Q: What does MEAM (force field) give for Ca3Mg4 (I4/mmm) (remark: doubtful: it relaxed to a cell whose proportions differ from the given one's by over 8%)?
A: The average volume per atom is 29.8 A^3/atom.

Task: estimate the PET-OMAD-S+D3(BJ) (machine-learned potential) result for SrInGeH (P3m1).
Answer: average volume per atom 20.1 A^3/atom

Task: estimate the r2SCAN result for the Sc3Ru2Ni(1 1 0) surface (P4/mmm) (4.5 Å thick).
Answer: DOS near EF (about ±0.2 eV) 0.708 states/eV per atom

Task: estimate the PBEsol result for an aluminum-on-manganese substitution (4-fold site) in CuMn5S8 (I-4m2) (1-in-10 replacement).
Answer: substitutional energy -0.81 eV

Q: What does PBEsol give for a neutral silver-on-sulfur antisite (5-fold site) in Ag3Bi3ZrS8 (R-3m) (pure-element reservoirs, 30-atom supercell)?
A: The formation energy is 2.13 eV.

Task: estimate the BEEF-vdW result for the Ir3Zn7(1 0 0) surface (C2/m) (13.3 Å thick).
Answer: computed band gap Eg 0.00 eV

Q: What does BLYP give for a niobium-on-molybdenum substitution in V2MoCr (Fm-3m) (1-in-8 replacement)?
A: The DOS near EF (about ±0.4 eV) is 0.993 states/eV per atom.

Task: estimate the BEEF-vdW result for a neutral tellurium-on-silver antisite (site 1 of 2) in AgSbTe2 (P-3m1) (calculated in a cell of 36 atoms).
Answer: DOS near EF (about ±0.4 eV) 0.491 states/eV per atom